Calculated properties

With HSEsol, we obtain for AlGa2BP3Sb (P3m1, No. 156) ((1+1) SL) a calculated band gap of 0.00 eV.